Simulation summary

According to r2SCAN, L12 Pt3Sc (Pm-3m) has an avg. Bader vol. (Sc) of 9.1 Å3 and an avg. Bader vol. (Pt) of 17.9 Å3.
At the r2SCAN level, Th8HfS17 (C2/m) shows an avg. Bader vol. (Th) of 20.5 Å3, an avg. Bader vol. (Hf) of 12.7 Å3 and an avg. Bader vol. (S) of 26.8 Å3.
According to r2SCAN+rVV10, CuRb2Se4Ta (Fddd) has an avg. Bader vol. (Rb) of 29.0 Å3, an avg. Bader vol. (Cu) of 15.0 Å3, an avg. Bader vol. (Ta) of 15.7 Å3 and an avg. Bader vol. (Se) of 38.4 Å3.
At the r2SCAN+rVV10 level, AuFrH2 (R-3m) shows an avg. Bader vol. (Fr) of 39.8 Å3, an avg. Bader vol. (Au) of 33.0 Å3 and an avg. Bader vol. (H) of 9.8 Å3.
At the r2SCAN+rVV10 level, As6BaPb8 (R-3) shows an avg. Bader vol. (Ba) of 26.6 Å3, an avg. Bader vol. (Pb) of 31.2 Å3 and an avg. Bader vol. (As) of 29.8 Å3.
At the r2SCAN+rVV10 level, CsFe4HC13O13 (Cc) shows an avg. Bader vol. (Cs) of 35.2 Å3, an avg. Bader vol. (Fe) of 9.2 Å3, an avg. Bader vol. (H) of 6.5 Å3, an avg. Bader vol. (C) of 9.6 Å3 and an avg. Bader vol. (O) of 19.4 Å3.
At the r2SCAN+rVV10 level, Au4Bi3Sn2 (C2/m) shows an avg. Bader vol. (Au) of 24.9 Å3, an avg. Bader vol. (Sn) of 20.8 Å3 and an avg. Bader vol. (Bi) of 26.9 Å3.
According to r2SCAN, AuMg2Sc (P4mm) has an avg. Bader vol. (Sc) of 13.6 Å3, an avg. Bader vol. (Mg) of 16.3 Å3 and an avg. Bader vol. (Au) of 35.6 Å3.
According to r2SCAN, Ba2Rh3Sn (R-3m) has an avg. Bader vol. (Ba) of 23.0 Å3, an avg. Bader vol. (Rh) of 21.9 Å3 and an avg. Bader vol. (Sn) of 20.9 Å3.
At the r2SCAN+rVV10 level, C8H8Cl2N2 (P2_1/c) shows an avg. Bader vol. (C) of 9.5 Å3, an avg. Bader vol. (H) of 5.5 Å3, an avg. Bader vol. (N) of 13.8 Å3 and an avg. Bader vol. (Cl) of 33.9 Å3.
According to r2SCAN, Ir2TcW (Cmcm) has an avg. Bader vol. (W) of 12.6 Å3, an avg. Bader vol. (Tc) of 13.0 Å3 and an avg. Bader vol. (Ir) of 16.1 Å3.
At the r2SCAN level, AgCu2S4Ta (P-42m) shows an avg. Bader vol. (Ag) of 23.5 Å3, an avg. Bader vol. (Cu) of 14.1 Å3, an avg. Bader vol. (Ta) of 13.2 Å3 and an avg. Bader vol. (S) of 29.4 Å3.
At the r2SCAN+rVV10 level, Y8AsTe3S3 (R-3m) shows an avg. Bader vol. (Y) of 19.0 Å3, an avg. Bader vol. (As) of 32.4 Å3, an avg. Bader vol. (Te) of 40.1 Å3 and an avg. Bader vol. (S) of 28.3 Å3.
According to r2SCAN+rVV10, C10H17Cl4N3V (P-1) has an avg. Bader vol. (N) of 12.1 Å3, an avg. Bader vol. (H) of 6.3 Å3, an avg. Bader vol. (V) of 9.1 Å3, an avg. Bader vol. (C) of 9.9 Å3 and an avg. Bader vol. (Cl) of 31.3 Å3.
According to r2SCAN, CoMn2 (Cmcm) has an avg. Bader vol. (Mn) of 11.9 Å3 and an avg. Bader vol. (Co) of 13.3 Å3.
According to r2SCAN+U, CsNiP3O9 (R3) has an avg. Bader vol. (Cs) of 34.7 Å3, an avg. Bader vol. (Ni) of 8.7 Å3, an avg. Bader vol. (P) of 3.0 Å3 and an avg. Bader vol. (O) of 16.4 Å3.
According to r2SCAN, InPt3Rh (Cmcm) has an avg. Bader vol. (Rh) of 15.0 Å3, an avg. Bader vol. (Pt) of 16.9 Å3 and an avg. Bader vol. (In) of 12.9 Å3.
At the r2SCAN+rVV10 level, AgCl6TeTl (P312) shows an avg. Bader vol. (Tl) of 32.4 Å3, an avg. Bader vol. (Ag) of 19.7 Å3, an avg. Bader vol. (Te) of 17.4 Å3 and an avg. Bader vol. (Cl) of 32.5 Å3.
According to r2SCAN, Ge3La2Pt4Ti (P-4m2) has an avg. Bader vol. (La) of 21.1 Å3, an avg. Bader vol. (Ti) of 11.0 Å3, an avg. Bader vol. (Pt) of 23.7 Å3 and an avg. Bader vol. (Ge) of 15.9 Å3.
According to r2SCAN+rVV10, AgBr6Pd2 (C2/c) has an avg. Bader vol. (Ag) of 18.6 Å3, an avg. Bader vol. (Pd) of 17.8 Å3 and an avg. Bader vol. (Br) of 30.3 Å3.
At the r2SCAN level, F4Fr2O2Os (C2/m) shows an avg. Bader vol. (Fr) of 37.5 Å3, an avg. Bader vol. (Os) of 10.4 Å3, an avg. Bader vol. (O) of 16.6 Å3 and an avg. Bader vol. (F) of 15.3 Å3.
At the r2SCAN+rVV10 level, K3Tl2GaBr6 (C2/m) shows an avg. Bader vol. (K) of 21.7 Å3, an avg. Bader vol. (Tl) of 32.9 Å3, an avg. Bader vol. (Ga) of 26.2 Å3 and an avg. Bader vol. (Br) of 43.1 Å3.
At the r2SCAN level, NiRh5Y6 (Cmmm) shows an avg. Bader vol. (Y) of 14.7 Å3, an avg. Bader vol. (Ni) of 21.5 Å3 and an avg. Bader vol. (Rh) of 25.6 Å3.
At the r2SCAN level, GaPtTb (Pnma) shows an avg. Bader vol. (Tb) of 16.4 Å3, an avg. Bader vol. (Pt) of 26.2 Å3 and an avg. Bader vol. (Ga) of 15.8 Å3.
According to r2SCAN, Li2NpS6Sc2 (C2/m) has an avg. Bader vol. (Li) of 3.9 Å3, an avg. Bader vol. (Sc) of 10.1 Å3, an avg. Bader vol. (Np) of 18.5 Å3 and an avg. Bader vol. (S) of 30.3 Å3.
At the r2SCAN level, GeIrNd (Pnma) shows an avg. Bader vol. (Nd) of 18.6 Å3, an avg. Bader vol. (Ir) of 24.2 Å3 and an avg. Bader vol. (Ge) of 17.4 Å3.
At the r2SCAN+U level, InO8V3 (P1) shows an avg. Bader vol. (In) of 11.9 Å3, an avg. Bader vol. (V) of 7.2 Å3 and an avg. Bader vol. (O) of 14.1 Å3.
At the r2SCAN level, AuMgSr (P4/nmm) shows an avg. Bader vol. (Sr) of 22.4 Å3, an avg. Bader vol. (Mg) of 8.4 Å3 and an avg. Bader vol. (Au) of 49.6 Å3.
According to r2SCAN, As2ScZr (P4/mmm) has an avg. Bader vol. (Sc) of 11.0 Å3, an avg. Bader vol. (Zr) of 14.4 Å3 and an avg. Bader vol. (As) of 28.0 Å3.
According to r2SCAN, Cu2PtGa (Pmmn) has an avg. Bader vol. (Cu) of 11.2 Å3, an avg. Bader vol. (Pt) of 18.8 Å3 and an avg. Bader vol. (Ga) of 11.4 Å3.
At the r2SCAN+rVV10 level, Mn2Rb3Se4 (C2/c) shows an avg. Bader vol. (Rb) of 28.9 Å3, an avg. Bader vol. (Mn) of 14.7 Å3 and an avg. Bader vol. (Se) of 40.9 Å3.
At the r2SCAN level, Ca2AgAu3Al4 (P-4m2) shows an avg. Bader vol. (Ca) of 14.4 Å3, an avg. Bader vol. (Ag) of 25.4 Å3, an avg. Bader vol. (Au) of 35.7 Å3 and an avg. Bader vol. (Al) of 10.0 Å3.